At the DFT-r2SCAN level, substitutional chlorine on the sulfur site (ClS) (site 4 of 7) in ordered Hg0.125Zn0.875S0.875Te0.125 [Pm] (7.14% Cl doping) shows an a of 6.896 Å, a b-axis length of 3.929 Å, a length of lattice vector c of 12.93 Å, a mean dopant-site bond length (CN = 4) of 2.632 Å and a change in average atomic volume of 2.461 %.

At the DFT-r2SCAN level, PtAuAg2 [Pmm2] shows an a of 2.825 Å, a b-axis length of 4.100 Å and a length of lattice vector c of 5.767 Å.

According to DFT-r2SCAN, TaTi15N8 [Imm2] has an a of 6.985 Å, a b-axis length of 12.11 Å and a length of lattice vector c of 7.009 Å.

Experiment gives InGaZnO4 (amorphous) a density of 5.9 g/cm³ (film, X-ray reflectivity). At the DFT-r2SCAN level, InGaZnO4 [R3m] shows an a of 3.319 Å, a length of lattice vector c of 25.81 Å, a density of 6.351 g/cm³, a ⟨dNN⟩ of 1.986 Å and a minimum interatomic distance of 1.916 Å.

According to DFT-r2SCAN, substitutional lead on the gallium site (PbGa) (site 2 of 2) in α′-Ga2S3 [Cc] (on 1 of 12 sublattice sites) has an a of 11.43 Å, a b-axis length of 6.549 Å, a length of lattice vector c of 7.082 Å, a mean dopant-site bond length (CN = 4) of 2.679 Å and a change in average atomic volume of 3.820 %.

According to DFT-r2SCAN, Fe8MnSi15 [I4mm] has an a of 7.584 Å and a length of lattice vector c of 10.33 Å.

At the DFT-r2SCAN level, Y2FeIrGa4 [Amm2] (remark: not the ground state) shows an a of 6.645 Å, a b-axis length of 4.230 Å and a length of lattice vector c of 10.27 Å.

According to r2SCAN+D3(BJ), Ta substituting for V in H2VO3 [C2/c] (25% Ta) has an a of 10.77 Å, a b-axis length of 3.720 Å, a length of lattice vector c of 6.186 Å, an average distance from the dopant site to its nearest neighbor of 1.828 Å and a change in average atomic volume of 1.927 %.